DFT results

[optB88-vdW//rev-vdW-DF2] the reaction Rh(chd)* + O* → Rh* + cyclo[CH(O)CHCH2CH2CHCH]* on Rh(100), chd: 1,3-cyclohexadiene (remark: the same calculation in rev-vdW-DF2 missed its lab check; the saddle is only one stage's, and another may be higher; a lower path, on which other bonds change too, may exist; the barrier may be too low, as DFT didn't follow the whole path; the barrier may be far too high, as the path may not begin at the reactant's lowest pose; DFT didn't follow the whole path): E_act vs. separately adsorbed reactants = 1.53 eV